First-principles data

Formula  Symmetry  System  Functional  Remark  Result
tetragonal FeCo2Ni  P4/mmm  +1.2% (001) biaxial strain  DFT (PBEsol)  -  N(E) within ~0.2 eV of E_F 1.124 states/eV per atom; mean carrier speed at the Fermi energy 2.853 10⁵ m/s; spin polarization around the Fermi energy -63.16 %; maximum spin magnetic moment on a single atom 2.391 μ_B; energy difference ΔE with respect to the unstrained lattice 2.607 meV atom⁻¹; mean in-plane stress (negative in compression) 3.410 GPa
orthorhombic Pd2GeIn  C222  -  DFT (PBEsol)  -  N(E) within ~0.2 eV of E_F 0.483 states/eV per atom; mean carrier speed at the Fermi energy 5.814 10⁵ m/s
SbFeNAs  R3m  -  LAK  doubtful  N(E) within ~0.2 eV of E_F 0.515 states/eV per atom; mean carrier speed at the Fermi energy 6.577 10⁵ m/s
Sr2TiFeO6  P4/mmm  -  r2SCAN meta-GGA  -  N(E) within ~0.2 eV of E_F 0.090 states/eV per atom; spin polarization around the Fermi energy 24.83 %; maximum spin magnetic moment on a single atom 2.995 μ_B
ZrCd2  I4/mmm  +3% biaxial strain in the (001) plane, other dimensions held  DFT-LDA  -  N(E) within ~0.2 eV of E_F 0.691 states/eV per atom; mean carrier speed at the Fermi energy 4.992 10⁵ m/s
rhombohedral In2PSb  R3m  at p = 2 GPa  DFT (PBEsol)  doubtful  N(E) within ~0.2 eV of E_F 0.060 states/eV per atom
monoclinic NiCuAl  Cm  uniaxially strained by +2.4% along [001], zero transverse strain  DFT (PBEsol)  -  N(E) within ~0.2 eV of E_F 0.515 states/eV per atom
cubic ZrTe  F-43m  -  optB86b-vdW  -  N(E) within ~0.2 eV of E_F 1.652 states/eV per atom; mean carrier speed at the Fermi energy 2.392 10⁵ m/s; ΔE relative to Pnma 897.1 meV atom⁻¹
AlB2-type ZrB2  P6/mmm  -1.2% biaxial strain in the (0001) plane  DFT (PBEsol)  -  N(E) within ~0.2 eV of E_F 0.100 states/eV per atom
NiZnInAs  P3m1  on the lattice of NiZnInSb  DFT (PBE)  -  N(E) within ~0.2 eV of E_F 0.472 states/eV per atom; mean carrier speed at the Fermi energy 6.014 10⁵ m/s
AuGa3  Fm-3m  -  DFT (PBEsol)  -  N(E) within ~0.2 eV of E_F 0.318 states/eV per atom; mean carrier speed at the Fermi energy 11.09 10⁵ m/s; ΔE relative to Amm2 26.29 meV atom⁻¹
B2 ScRu  Pm-3m  +3% biaxial strain in the (111) plane, other dimensions held  DFT (PBE)  -  N(E) within ~0.2 eV of E_F 1.022 states/eV per atom; mean carrier speed at the Fermi energy 4.770 10⁵ m/s; energy difference ΔE with respect to the unstrained lattice 27.13 meV atom⁻¹; mean in-plane stress (negative in compression) 8.131 GPa
cubic PbNbO3  Pm-3m  -3.6% (001) biaxial strain  DFT (PBE)  -  N(E) within ~0.2 eV of E_F 0.356 states/eV per atom
hexagonal BaAlGe  P-6m2  -  r2SCAN meta-GGA  -  N(E) within ~0.2 eV of E_F 0.468 states/eV per atom; mean carrier speed at the Fermi energy 5.009 10⁵ m/s; Hill-averaged shear modulus G_H 37.73 GPa; Hill Young's modulus E_H 89.63 GPa; elastic stiffness coefficient c11 111.5 GPa; elastic stiffness coefficient c12 27.58 GPa
orthorhombic Tl2Ga2SeTe3  Pmm2  at p = 4.5 GPa  DFT (PBE)  -  N(E) within ~0.2 eV of E_F 0.414 states/eV per atom
rhombohedral Zr4C3N  R-3m  under biaxial strain of +1.6% in the (10-10) plane, other dimensions fixed  DFT (PBE)  -  N(E) within ~0.2 eV of E_F 0.171 states/eV per atom; energy difference ΔE with respect to the unstrained lattice 10.94 meV atom⁻¹; mean in-plane stress (negative in compression) 8.363 GPa
orthorhombic Ti3Co2NiSi3  Amm2  -3% [100] uniaxial strain  DFT (PBE)  -  N(E) within ~0.2 eV of E_F 0.828 states/eV per atom
trigonal PdCuAl2  P-3m1  in the unit cell of AuCuAl2  DFT (PBEsol)  -  N(E) within ~0.2 eV of E_F 0.479 states/eV per atom; mean carrier speed at the Fermi energy 8.064 10⁵ m/s
Ni5Cd4Ga  P4/m  -  DFT-LDA  -  N(E) within ~0.2 eV of E_F 0.591 states/eV per atom
TiSSe  -  two-dimensional structure  DFT-LDA  -  N(E) within ~0.2 eV of E_F 0.285 states/eV per atom
orthorhombic MnCoPdNi  Pmm2  under biaxial strain of +2% in the (010) plane, other dimensions fixed  DFT (PBE)  -  N(E) within ~0.2 eV of E_F 0.779 states/eV per atom; mean carrier speed at the Fermi energy 2.841 10⁵ m/s; spin polarization around the Fermi energy -62.46 %; maximum spin magnetic moment on a single atom 3.719 μ_B; mean in-plane stress (negative in compression) 5.681 GPa
Ti3Co3Ge2Si  P-6  +1.5% biaxial strain in the (10-10) plane  DFT (PBE)  -  N(E) within ~0.2 eV of E_F 0.767 states/eV per atom; spin polarization around the Fermi energy 5.75 %; maximum spin magnetic moment on a single atom 0.147 μ_B; energy difference ΔE with respect to the unstrained lattice 4.867 meV atom⁻¹; mean in-plane stress (negative in compression) 4.317 GPa
orthorhombic ZrAl2Pb  Pmm2  -  DFT-LDA  -  N(E) within ~0.2 eV of E_F 0.469 states/eV per atom
tetragonal Sn2Cu  I4/mmm  -  PBE+D3(BJ)  -  N(E) within ~0.2 eV of E_F 0.404 states/eV per atom